Computed values

Task: estimate the transition-state theory on RPBE result for a single Ru adatom at a B step (with a triangular microfacet) of fcc Co(111) (remark: the same calculation in r2SCAN+rVV10 missed its lab check on barriers; only a scale, as the barrier is under 3 kT).
Answer: adatom jump rate per path on the terrace at 250 °C 2e+11 s⁻¹ and adatom jump rate per path on the terrace at 400 °C 3.4e+11 s⁻¹

Q: What does PBEsol give for the Al vacancy on Al-terminated D023 Al3Zr(101) (ideal cut, lowest-energy termination) (remark: not checked against measurements)?
A: The effective formation energy, measured from the perfectly stoichiometric bulk crystal at 300 °C is 0.43 eV.

Q: What does r2SCAN give for N_O in low-density a-InGaZnO₄ (5.24 g/cm³) (on a threefold O site with Ga (1.82, 1.89 Å) and Zn (2.03 Å) neighbors in the defect-free host, Fermi energy at the conduction band edge, with respect to ½N₂ and ½O₂) (remark: a learned potential made the glass; not checked against measurements, and a related check on crystals missed; one site in one model)?
A: The E^f (q = -1) is 4.03 eV.

Q: What does r2SCAN give for chlorine at the oxygen position (Cl_O) in MgO (in the q = +1 charge state)?
A: The Mg Bader charge (mean of 6 atoms, 2.3 Å from defect centre) is 1.66 e, the O Bader charge (mean of 9 atoms, 3.0 Å from defect centre) is -1.66 e and the O Bader charge (mean of 2 atoms, 4.3 Å from defect centre) is -1.66 e.

Q: What does LAK on r²SCAN geometries give for a Ga atom (bonded to 5 O; 2.91 Å from the defect) (the higher in coupling of 2 such) at an O vacancy holding two H (charge 0; as two H on metals; the missing O was bonded to 3 Ga; nearest metals Ga at 1.6 Å, Ga at 1.8 Å, Ga at 2.7 Å, Ga at 2.8 Å and Ga at 3.4 Å) in Ga₂O₃ in the amorphous phase (remark: such values missed their lab check; a learned potential made the glass)?
A: The C_Q (e²qQ/h) of ⁷¹Ga is 17.3 MHz.

Task: estimate the HSE06 on r²SCAN geometries result for an In atom (neighbours O at 2.13, 2.17, 2.25, 2.32 and 2.34 Å; nearest metal Ga at 3.08 Å; 2.16 Å from the defect) with the most spin in its sphere at an O vacancy (charge +1; the missing O was bonded to 1 In, 1 Ga and 1 Zn; nearest metals In at 2.2 Å, Ga at 2.5 Å, Zn at 2.6 Å, Zn at 2.7 Å and In at 3.4 Å) in amorphous In-Ga-Zn-O (In:Ga:Zn = 3:2:1) (remark: a learned potential made the glass; it may ionize in a larger cell; this form is never the stable one in HSE06).
Answer: l = 0 component of the spin population in the atom's PAW augmentation sphere 0.138 electrons, p contribution to the atom's net spin in its projector augmented-wave (PAW) sphere 0.037 electrons and local d spin magnetization in the PAW sphere 0.003 electrons

Task: estimate the RPBE//rev-vdW-DF2 result for V₅Si₃ (I4/mcm).
Answer: ΔE_f -0.6 eV per atom
In the lab, V5Si3 (I4/mcm) shows a formation enthalpy of -94 kcal/mol (298 K).

Q: What does ωB97M-V//ωB97X-D3(BJ) give for gaseous SiCl3(NHtBu) (name: (tert-butylamino)trichlorosilane)?
A: The N 2p character of the vertically ionized orbital is 68 %, the C 2p character of the vertically ionized orbital is 14 %, the Cl 3p character of the vertically ionized orbital is 10 % and the √⟨r²⟩ of the orbital emptied upon vertical ionization is 1.7 Å.

Task: estimate the harmonic transition-state theory on rev-vdW-DF2 result for CH₃N(C)CH₂(a) → CH₃NC(a) + CH₂(a), CoAl(110), Al/Co termination (remark: this method missed its lab check on barriers; the program warned about an electronic state).
Answer: log10 of the forward rate coefficient in s⁻¹ at 200 °C 4.0, log10 of the forward rate coefficient in s⁻¹ at 300 °C 5.6, log10 of the forward rate coefficient in s⁻¹ at 400 °C 6.8 and log10 of the reverse rate constant in s⁻¹ at 300 °C, per site at unit coverages 0.9

Task: estimate the r²SCAN-D4//ωB97X-D3(BJ) result for the dissociation of an isolated CHFClI molecule into CHFI and Cl⁻ upon capture of a free electron (remark: not checked against measurements).
Answer: thermodynamic threshold energy at 0 K -0.29 eV

Task: estimate the r²SCAN+rVV10//rev-vdW-DF2 result for Rh(CH₂CHCH₂)₃* → Rh(CH₂CHCH₂)₂(CH₂CHCH)* + H* on Rh(111) already carrying 3.8 × 10¹⁴ NH/cm² (surface cell area 1.57 nm²) (remark: the same calculation in rev-vdW-DF2 missed its lab check on clean surfaces' barriers; the slab's lower magnetic state isn't used; it binds differently on the clean surface).
Answer: ΔE_a,app (covered − clean), with gas-phase reference states 0.54 eV

Task: estimate the CCSD(T)//ωB97X-D3(BJ) result for the gas-phase dissociation LaMe3 → LaMe2 + CH3 (remark: not checked against measurements).
Answer: bond strength (BDE, 0 K) 2.70 eV

Task: estimate the r²SCAN+rVV10 result for a wurtzite Al₀.₇₅Sc₀.₂₅N(0001) film sandwiched between two Ni(111) electrodes under short-circuit boundary conditions (monodomain ferroelectric 8 cation layers thick, fcc Ni strained to be commensurate with it, less abundant cation ordered into zigzag chains, sharp interfaces) (remark: the same calculation in HSE06 missed its lab check).
Answer: electron SBH at the interface on the tail side of the polarization vector 2.07 eV, Schottky barrier for electrons Φ_Bn (P toward the contact) 2.35 eV, p-type SBH (polarization away from the interface) 2.06 eV and p-type Schottky barrier with polarisation pointing towards the interface 1.78 eV

Q: What does harmonic transition-state theory on RPBE//rev-vdW-DF2 give for the reaction CH3CH2CH2CH3* → CH3CH2CH2CH2* + H* on Si-terminated ZrSi2(021) (axes c < a < b) (remark: the barrier may be too low, as DFT didn't follow the whole path)?
A: The log10 of the reverse rate constant in s⁻¹ at 300 °C, per site at unit coverages is -3.4 and the log10 γ at 300 °C, γ = reaction probability per gas-surface collision is -19.1.

Q: What does PBEsol give for a single Ru adatom on one layer of pseudomorphic Ni on Cu(100) (remark: the adatom is metastable, as it's lower once it enters or rearranges the surface; the added element's arrangement is assumed)?
A: The energy change for site exchange with a surface atom is -0.075 eV.

Q: What does r²SCAN-D4//ωB97X-D3(BJ) give for the gas-phase dissociation BHMe → BH + CH3 (remark: not checked against measurements)?
A: The bond strength (BDE, 0 K) is 3.91 eV.

Task: estimate the r2SCAN result for nitrogen at the oxygen position (N_O) in monoclinic HfO₂ (O site type: 3 × Hf at mean 2.08 Å, spin polarization 1 μB at q = +6 and 0 μB at q = +5, metastable minimum used for q = +5) (remark: it has rearranged away from the named sites; an unsure charge correction; one charge would lose its carrier to a band; the host also self-traps holes; such energies were too low in their lab check).
Answer: vertical optical ionization energy, hole to the valence band, initial charge state +6 1.41 eV

Q: What does r²SCAN+rVV10 give for the reaction La* + 3 F* + DME(g) → La vacancy + LaF3(DME)(g) (DME = 1,2-dimethoxyethane) at a top La atom (originally bonded to 9 F) on LaF₃(0001) (1.33 nm² surface cell) (remark: not checked against measurements)?
A: The energy of the overall reaction per atom removed is 4.80 eV.

Task: estimate the r²SCAN on HSE06 geometries result for the complex formed by substitutional gold and a hydrogen interstitial (Au_Si–Hᵢ) in Si (charge +1, spin 1/2, about C1 symmetry, nucleus: Si with 4 Si at 2.35 to 2.36 Å, 3.78 Å from the atom with the most spin).
Answer: site spin magnetisation (Voronoi-cell integration) 0.030 electrons

Q: What does PBE0-D3(BJ) give for gaseous NbCl4(NH2)?
A: The μ is 2.27 D, the energy of the highest occupied molecular orbital is -8.74 eV, the computed HOMO–LUMO gap is 4.80 eV, the zero point energy is 82.5 kJ mol⁻¹, the S°_298 is 402 J/(mol K) and the harmonic vibrational frequency of the most intense IR band is 389 cm-1.

Q: What does ωB97M-V//ωB97X-D3(BJ) give for the gas-phase dissociative electron attachment e⁻ + AgCl(CNMe) → Ag(CNMe) + Cl⁻ (CNMe: methyl isocyanide) (remark: not checked against measurements)?
A: The thermodynamic threshold energy at 0 K is 1.03 eV.

Q: What does optB86b-vdW give for 2L-SnSe₂ (antiparallel, AbC AcB → AbC BaC sliding) (compressed along the stacking direction at 4 GPa, stacking written bottom first, anions in caps) (remark: not checked against measurements; sensitive to the choice of valence shells)?
A: The Frenkel-Kontorova shear soliton energy is 1.285 eV/nm, the formation energy of a tensile domain wall within the FK model is 2.082 eV/nm and the tensile DW width (FK model) is 2.96 nm.

Q: What does RPBE + Boltzmann transport give for V₂GaC MAX phase (remark: the same calculation in r2SCAN missed its lab check)?
A: The electron mean free path in the a direction at 295 K, as the ρλ product over the electron-phonon resistivity is 5.99 nm, the EMFP at 295 K, ∥ c (ρλ product / phonon-limited resistivity) is 4.98 nm, the electron mean free path along [100], weighted by contribution to the current, at 295 K is 6.49 nm and the c-axis electron mean free path at 295 K (current-weighted average) is 5.38 nm.

Q: What does r²SCAN-D4/SMD//B3LYP-D4 give for the aqueous reaction Cl2 + Si(OH)2(GeH3)2 → SiCl(OH)2(GeH3) + GeH3Cl (undissociated molecules at 1 mol/L in pure water, no explicit solvent) (remark: checked against only a few measurements)?
A: The ΔG of reaction (25 °C) is -361.8 kJ mol⁻¹.

Task: estimate the ωB97M-V//ωB97X-D3(BJ) result for the reaction ReO₂(NH₂)(g) → ReO₂(g) + NH₂(g) (remark: not checked against measurements).
Answer: bond strength (BDE, 0 K) 4.72 eV

Q: What does PBE0-D3(BJ)/SMD//B3LYP-D4 with no outer waters give for [Ru(C₂H₃N₃)(H₂O)₅]^3+ + C₂H₃N₃ <=> [Ru(C₂H₃N₃)₂(H₂O)₄]^3+ + H₂O (aqueous) (ligand, in any protonation state: 1,2,4-triazole) (remark: the same calculation in ωB97M-V/SMD missed its lab check; the method's mean absolute error on like measurements is 8.8 log units)?
A: The log₁₀ K_bind (25 °C) is 9.1.

Q: What does r²SCAN+rVV10 give for a surface O atom (bonded to Si, and to Hf of the adsorbate; 0.4 Å below the adsorbate-free surface's top heavy atom) beside the adsorbed product of the step Hf-O-H* + TiCl4 → Hf-O-TiCl3* + HCl (earlier: HfCl4 binds at O-H and loses Cl as HCl, then H2O replaces the grafted group's Cl with OH, releasing HCl (three times)) on α-cristobalite SiO2(101) with 4.9 single silanols per nm² (coverage 0.61 per nm²) (remark: the product may have lower forms)?
A: The d(O–Si) is 1.62 Å and the O–Hf(ads) bond length is 1.92 Å.

Q: What does LDA give for a bilayer of GaSe-type Ga2SSe (Se-Ga-Ga-S from the bottom) on H-MoTe2 sliding from AbA BaaB to AbA CbbC stacking (sites lettered from the bottom, anions in capitals, strained to a common lattice) (remark: not checked against measurements; the LDA lacks long-range dispersion)?
A: The interlayer binding energy (in AbA BaaB stacking) is 11.64 meV/Å².

Task: estimate the HSE06 result for magnesium at the aluminum position (Mg_Al) in alpha-Al₂O₃ (charge 0, spin 1/2, about C1 symmetry, nucleus: Al with 6 O at 1.83 to 2.05 Å, 2.05 Å from the atom with the most spin) (remark: the isotropic part lacks core polarization).
Answer: isotropic ²⁷Al HFCC -9.02 MHz and ²⁷Al dipolar hyperfine coupling b (A_∥ = a_iso + 2b) 0.83 MHz

Task: estimate the r²SCAN+rVV10 result for the reaction Si-O + HBr → Si-Br + H-O of one molecule with one Si-O bond in organosilicate glass (SiCOH) with CH2 as a quarter of its bridges (modelled as Si32C16O48H32) (at one 1.63 Å bond picked for a low transition state, with the attacked Si bonded to 3 O and 1 C, and the leaving O to 2 Si at an angle of 130° to the bond) (remark: the glass is a bond-switching model).
Answer: zero-point correction ΔE_ZPE for the intact molecule adjacent to the bond before reaction (vs. isolated molecule and pristine glass) 0.04 eV

Task: estimate the HSE06 (relaxed in HSE06) result for F_i in a-In-Ga-Zn-O (In:Ga:Zn = 4:1:1) (site occupied as fluoride at defect charge -1, F bound 2.05 Å from Zn and 2.19 Å from In, electron chemical potential at the CBM, ½F₂ reference state) (remark: a learned potential made the glass; not checked against measurements; one site in one model).
Answer: E^f (q = -1) -2.78 eV

Task: estimate the r²SCAN+rVV10 with spin–orbit coupling result for Co adatom on a freestanding 2H-MoSe₂ monolayer (remark: such values missed their lab check).
Answer: (0/+) level relative to the valence band maximum 0.68 eV, (0/+) level's depth below the conduction band minimum 0.78 eV, (+1/0) charge transition level relative to the vacuum level -4.80 eV, (−/0) level relative to the valence band maximum 1.50 eV, (−/0) level's depth below the conduction band minimum -0.04 eV and (0/-1) charge transition level relative to the vacuum level -3.98 eV